Simulation summary

At the r2SCAN meta-GGA level, Sr2ScPd4Ge3 (space group P-4m2, No. 115) shows a G of 32.2 GPa, an elastic modulus (E) of 86.5 GPa, a Poisson coefficient of 0.34, a mass per unit volume of 7.07 g/cm³, a bulk modulus under hydrostatic loading of 89.9 GPa and a universal anisotropy index A^U of 0.34.
According to r2SCAN meta-GGA, Hf2AlGe4 (space group P-4m2, No. 115) has a G of 61.3 GPa, an elastic modulus (E) of 155 GPa, a Poisson coefficient of 0.26, a mass per unit volume of 8.60 g/cm³, a bulk modulus under hydrostatic loading of 108 GPa and a universal anisotropy index A^U of 0.67.
According to r2SCAN meta-GGA, Pd2PtCu (space group Cmmm, No. 65) has a G of 69.8 GPa, an elastic modulus (E) of 188 GPa, a Poisson coefficient of 0.35, a mass per unit volume of 13.7 g/cm³, a bulk modulus under hydrostatic loading of 203 GPa and a universal anisotropy index A^U of 0.75.
According to r2SCAN meta-GGA, SrCuF6 (space group R-3m, No. 166) has a G of 18.7 GPa, an elastic modulus (E) of 51.4 GPa, a Poisson coefficient of 0.37, a mass per unit volume of 4.49 g/cm³, a bulk modulus under hydrostatic loading of 65.7 GPa and a universal anisotropy index A^U of 3.7.
According to r2SCAN meta-GGA, RhIr2Ga6 (space group P-3m1, No. 164) has a G of 26.4 GPa, an elastic modulus (E) of 74.8 GPa, a Poisson coefficient of 0.41, a mass per unit volume of 9.93 g/cm³, a bulk modulus under hydrostatic loading of 146 GPa and a universal anisotropy index A^U of 0.48.
According to r²SCAN+rVV10, KMgSb (space group P4/nmm, No. 129) has a G of 16.4 GPa, an elastic modulus (E) of 40.8 GPa, a Poisson coefficient of 0.25, a mass per unit volume of 3.27 g/cm³, a bulk modulus under hydrostatic loading of 26.5 GPa and a universal anisotropy index A^U of 0.60.
According to r²SCAN+rVV10, HfP2O6F2 (space group P-3m1, No. 164) has a G of 33.9 GPa, an elastic modulus (E) of 78.7 GPa, a Poisson coefficient of 0.16, a mass per unit volume of 4.26 g/cm³, a bulk modulus under hydrostatic loading of 17.2 GPa and a universal anisotropy index A^U of 7.3.
In experiments on CsIO4 (Pnma), the density is 4.26 g/cm³. According to r2SCAN meta-GGA, CsIO4 (space group Pnma, No. 62) has a G of 7.4 GPa, an elastic modulus (E) of 19.4 GPa, a Poisson coefficient of 0.31, a mass per unit volume of 4.22 g/cm³, a bulk modulus under hydrostatic loading of 16.4 GPa and a universal anisotropy index A^U of 0.54.
At the r2SCAN meta-GGA level, Zr2TiZnN (space group P4/mmm) shows a G of 84.4 GPa, an elastic modulus (E) of 214 GPa, a Poisson coefficient of 0.27, a mass per unit volume of 6.34 g/cm³, a bulk modulus under hydrostatic loading of 153 GPa and a universal anisotropy index A^U of 0.38.
At the r²SCAN+rVV10 level, Sr3InP (space group C2/m, No. 12) shows a G of 10.5 GPa, an elastic modulus (E) of 27.3 GPa, a Poisson coefficient of 0.30, a mass per unit volume of 3.69 g/cm³, a bulk modulus under hydrostatic loading of 17.6 GPa and a universal anisotropy index A^U of 5.4.
At the r2SCAN meta-GGA level, Sc2RuPt (space group P4/mmm, No. 123) shows a G of 74.9 GPa, an elastic modulus (E) of 194 GPa, a Poisson coefficient of 0.29, a mass per unit volume of 9.52 g/cm³, a bulk modulus under hydrostatic loading of 157 GPa and a universal anisotropy index A^U of 0.05.
At the r2SCAN meta-GGA level, Sr2Rh4ZnGa3 (space group P-4m2, No. 115) shows a G of 37.4 GPa, an elastic modulus (E) of 100 GPa, a Poisson coefficient of 0.34, a mass per unit volume of 7.57 g/cm³, a bulk modulus under hydrostatic loading of 104 GPa and a universal anisotropy index A^U of 0.21.
According to r²SCAN+U, La3CuCo2O9 (space group P-3c1, No. 165) has a G of 67.4 GPa, an elastic modulus (E) of 179 GPa, a Poisson coefficient of 0.33, a mass per unit volume of 7.12 g/cm³, a bulk modulus under hydrostatic loading of 171 GPa and a universal anisotropy index A^U of 0.37.
According to r2SCAN meta-GGA, Sc2Fe2C3 (space group C2/m, No. 12) has a G of 95.1 GPa, an elastic modulus (E) of 235 GPa, a Poisson coefficient of 0.24, a mass per unit volume of 4.91 g/cm³, a bulk modulus under hydrostatic loading of 149 GPa and a universal anisotropy index A^U of 0.88.
According to r2SCAN meta-GGA, Ga3Al8 (space group C2/m, No. 12) has a G of 27.1 GPa, an elastic modulus (E) of 73.2 GPa, a Poisson coefficient of 0.35, a mass per unit volume of 3.96 g/cm³, a bulk modulus under hydrostatic loading of 82.2 GPa and a universal anisotropy index A^U of 0.11.
According to r2SCAN meta-GGA, Ti4C2SbAs (space group P-6m2, No. 187) has a G of 87.2 GPa, an elastic modulus (E) of 222 GPa, a Poisson coefficient of 0.27, a mass per unit volume of 6.08 g/cm³, a bulk modulus under hydrostatic loading of 161 GPa and a universal anisotropy index A^U of 0.46.